Calculated properties

C₈H₄N₄O₂Pb (C222₁), electron carriers by HSE06+SOC (remark: The electrons are so heavy that they may hop rather than move in bands, which the calculation assumes) -> Seebeck coefficient S at T = 900 K and doping concentration 1e+18 cm⁻³ -788 μV K⁻¹, Seebeck coefficient S at T = 900 K and doping concentration 1e+19 cm⁻³ -590 μV K⁻¹, Seebeck coefficient S at T = 900 K and doping concentration 1e+20 cm⁻³ -391 μV K⁻¹, Seebeck coefficient S at T = 900 K and doping concentration 1e+21 cm⁻³ -191 μV K⁻¹
YAuGe (P6₃mc), electron carriers by r²SCAN+SOC (remark: The undoped crystal's own electrons and holes change the coefficient by 10 μV/K or more up to 10²¹ per cm³ at 300 K, up to 10²¹ at 600 K and up to 10²¹ at 900 K, and the second set's often at heavier doping and lower temperature too. Those values hang on the overlap, and on giving electrons and holes the same relaxation time. r2SCAN can close a real gap. HSE06 gives these bands no gap) -> Seebeck coefficient S at T = 900 K and doping concentration 1e+18 cm⁻³ -5 μV K⁻¹, Seebeck coefficient S at T = 900 K and doping concentration 1e+19 cm⁻³ -6 μV K⁻¹, Seebeck coefficient S at T = 900 K and doping concentration 1e+20 cm⁻³ -15 μV K⁻¹, Seebeck coefficient S at T = 900 K and doping concentration 1e+21 cm⁻³ -74 μV K⁻¹
SrSeO3 (Pnma), electrons by HSE06+SOC -> Seebeck coefficient S at T = 900 K and doping concentration 1e+18 cm⁻³ -788 μV K⁻¹, Seebeck coefficient S at T = 900 K and doping concentration 1e+19 cm⁻³ -590 μV K⁻¹, Seebeck coefficient S at T = 900 K and doping concentration 1e+20 cm⁻³ -391 μV K⁻¹, Seebeck coefficient S at T = 900 K and doping concentration 1e+21 cm⁻³ -190 μV K⁻¹
LiNO3 (R-3c), electrons by HSE06+SOC -> Seebeck coefficient S at T = 900 K and doping concentration 1e+18 cm⁻³ -827 μV K⁻¹, Seebeck coefficient S at T = 900 K and doping concentration 1e+19 cm⁻³ -629 μV K⁻¹, Seebeck coefficient S at T = 900 K and doping concentration 1e+20 cm⁻³ -431 μV K⁻¹, Seebeck coefficient S at T = 900 K and doping concentration 1e+21 cm⁻³ -234 μV K⁻¹
SrCa3S4 (Cmmm), electrons by HSE06+SOC -> Seebeck coefficient S at T = 900 K and doping concentration 1e+18 cm⁻³ -640 μV K⁻¹, Seebeck coefficient S at T = 900 K and doping concentration 1e+19 cm⁻³ -442 μV K⁻¹, Seebeck coefficient S at T = 900 K and doping concentration 1e+20 cm⁻³ -249 μV K⁻¹, Seebeck coefficient S at T = 900 K and doping concentration 1e+21 cm⁻³ -91 μV K⁻¹
BaAgTeF (P4/nmm), valence-band holes by r²SCAN+SOC -> Seebeck coefficient S at T = 900 K and doping concentration 1e+18 cm⁻³ 614 μV K⁻¹, Seebeck coefficient S at T = 900 K and doping concentration 1e+19 cm⁻³ 416 μV K⁻¹, Seebeck coefficient S at T = 900 K and doping concentration 1e+20 cm⁻³ 224 μV K⁻¹, Seebeck coefficient S at T = 900 K and doping concentration 1e+21 cm⁻³ 91 μV K⁻¹
SrY2GeN4 (Cmcm), electrons by r²SCAN+SOC -> Seebeck coefficient S at T = 900 K and doping concentration 1e+18 cm⁻³ -568 μV K⁻¹, Seebeck coefficient S at T = 900 K and doping concentration 1e+19 cm⁻³ -372 μV K⁻¹, Seebeck coefficient S at T = 900 K and doping concentration 1e+20 cm⁻³ -191 μV K⁻¹, Seebeck coefficient S at T = 900 K and doping concentration 1e+21 cm⁻³ -70 μV K⁻¹
Cu2Al2Te3Se (C2), holes by r²SCAN+SOC -> Seebeck coefficient S at T = 900 K and doping concentration 1e+18 cm⁻³ 666 μV K⁻¹, Seebeck coefficient S at T = 900 K and doping concentration 1e+19 cm⁻³ 469 μV K⁻¹, Seebeck coefficient S at T = 900 K and doping concentration 1e+20 cm⁻³ 282 μV K⁻¹, Seebeck coefficient S at T = 900 K and doping concentration 1e+21 cm⁻³ 136 μV K⁻¹
Sc₄Ti₃O₁₂ (P1), valence-band holes by r²SCAN+SOC -> Seebeck coefficient S at T = 900 K and doping concentration 1e+18 cm⁻³ 828 μV K⁻¹, Seebeck coefficient S at T = 900 K and doping concentration 1e+19 cm⁻³ 630 μV K⁻¹, Seebeck coefficient S at T = 900 K and doping concentration 1e+20 cm⁻³ 432 μV K⁻¹, Seebeck coefficient S at T = 900 K and doping concentration 1e+21 cm⁻³ 234 μV K⁻¹
Cu₂InAlS₄ (I4̄), electron carriers by HSE06+SOC -> Seebeck coefficient S at T = 900 K and doping concentration 1e+18 cm⁻³ -448 μV K⁻¹, Seebeck coefficient S at T = 900 K and doping concentration 1e+19 cm⁻³ -256 μV K⁻¹, Seebeck coefficient S at T = 900 K and doping concentration 1e+20 cm⁻³ -100 μV K⁻¹
Ca₃P₂ (C2/m), valence-band holes by r²SCAN+SOC -> Seebeck coefficient S at T = 900 K and doping concentration 1e+18 cm⁻³ 760 μV K⁻¹, Seebeck coefficient S at T = 900 K and doping concentration 1e+19 cm⁻³ 562 μV K⁻¹, Seebeck coefficient S at T = 900 K and doping concentration 1e+20 cm⁻³ 364 μV K⁻¹, Seebeck coefficient S at T = 900 K and doping concentration 1e+21 cm⁻³ 178 μV K⁻¹
Ti₃Sn₂O₁₀ (Cmm2), electron carriers by r²SCAN+SOC -> Seebeck coefficient S at T = 900 K and doping concentration 1e+18 cm⁻³ -682 μV K⁻¹, Seebeck coefficient S at T = 900 K and doping concentration 1e+19 cm⁻³ -484 μV K⁻¹, Seebeck coefficient S at T = 900 K and doping concentration 1e+20 cm⁻³ -291 μV K⁻¹, Seebeck coefficient S at T = 900 K and doping concentration 1e+21 cm⁻³ -128 μV K⁻¹